| formula | theory | remark | mean In-O bond length [Å] | mean Mg-O bond length [Å] | mean Zn-O bond length [Å] | mean coordination number of In | mean coordination number of Mg | mean coordination number of Zn |
|---|---|---|---|---|---|---|---|---|
| a-In-Mg-Zn-O with an In:Mg:Zn atomic ratio of 3:1:2 | r2SCAN | a learned potential made the glass; not checked against measurements | 2.176 | 2.057 | 2.015 | 5.38 | 4.71 | 4.23 |